Simulation summary

[PET-OMat-S (machine-learned potential)] LiAs (P21/c), neutral H interstitial, 32-atom cell, Li-rich: defect formation energy = 0.62 eV
[rVV10] ZrTiSSe3 (P1): volume = 23.7 Å³/atom
[DFT-PBEsol] palladium(II) metaarsenate (P-31m, trigonal), (11-20) surface, slab thickness = 9.8 Å: EA = 6.39 eV
[HISS] PdNiIn3 (P-3m1), (11-20) surface, 8.9 Å film: calculated VBM–CBM gap = 0.00 eV
[mBEEF] Au3Ag (I4/mmm, tetragonal), (100) surface, slab thickness = 6.1 Å (remark: doubtful): electron work function = 5.00 eV
[DFT-r2SCAN] AgSn4 (Ccce, orthorhombic): calculated density = 7.530 g/cm³, average nearest-neighbour interatomic distance = 2.902 Å, cell length a = 6.481 Å, lattice constant b = 12.22 Å, lattice constant c = 6.491 Å, average distance from Ag to its 8 nearest neighbors = 2.912 Å
[HISS] WCr2 (P6_3/mmc, hexagonal): D(E) averaged from about 0.4 eV below to about 0.4 eV above EF = 0.661 states/eV per atom
[DFT-HSE06] La6CO5 (C2/m), neutral H interstitial, 36-atom cell: D(E) averaged from about 0.4 eV below to about 0.4 eV above EF = 0.274 states/eV per atom
[DFT-r2SCAN] Ca2Mg3Au2Ga (Cm, monoclinic), (010) surface, slab thickness = 8.7 Å: electron work function = 3.36 eV
[DFT-HSE06] Ti3Te (P1, triclinic), Se incorporated on the Te sublattice (Se_Te), substituted fraction x = 1/8: D(E) averaged from about 0.4 eV below to about 0.4 eV above EF = 0.531 states/eV per atom
[optB88-vdW] MgPd3P (P-1, triclinic), neutral antisite Pd on the P sublattice (Pd_P), 30-atom supercell: D(E) averaged from about 0.4 eV below to about 0.4 eV above EF = 0.404 states/eV per atom
[vdW-DF3-opt1] purple gold (AuAl2), Li incorporated on the Al sublattice (Li_Al), substituted fraction x = 1/32 (remark: doubtful): D(E) averaged from about 0.4 eV below to about 0.4 eV above EF = 0.350 states/eV per atom